DFT results

formula, symmetry, system, method, remark, result, lab value
MgPtAl5, P4/mmm, "neutral Al on the Mg site, cell size N_atoms = 28", DFT-PBEsol, -, density of states within about 0.4 eV of the Fermi level 0.348 states/eV per atom, -
GaSI, Pmn21, "neutral vacant S site, cell size N_atoms = 36", r2SCAN+D3(BJ), -, mean outward shift of the defect site's first shell of neighbours -0.346 Å; largest shift of a host atom 0.700 Å, -
Al3As2Sb, Pm, "neutral As vacancy (site 1 of 4), 48-atom cell", DFT-r2SCAN, doubtful, net spin moment of the cell 0.500 μB; largest spin moment on one atom 0.064 μB, -
B11 TiAu, P4/nmm, "Co substituting for Ti, 1 in 16", BEEF-vdW, -, density of states within about 0.4 eV of the Fermi level 0.727 states/eV per atom; spin polarisation near the Fermi level 1.92 %; net spin moment of the cell 2.122 μB; largest spin moment on one atom 1.485 μB, -
BaAu2Al3, C2/m, -, PET-OMat-S (machine-learned potential), -, volume 22.7 Å³/atom, -
Hf5TaC4N2, P-3m1, "Na substituting for Hf (site 3 of 3), 1 in 15", DFT-r2SCAN, -, substitution energy 3.39 eV, -
tetragonal perovskite PbTiO3, -, "Ge-on-Pb substitution, 1 of 8 replaced", MACE-MPA-0+D3(BJ) (machine-learned potential), -, substitution energy 0.52 eV, -
chalcopyrite CdGeAs2, -, "Sc-on-Cd substitution, 1 of 10 replaced", DFT-HSE06, -, calculated widest gap near the Fermi level 0.629 eV; calculated gap between filled and empty levels 0.000 eV, undoped CdGeAs2 (I-42d): band gap = 0.54 eV (298 K)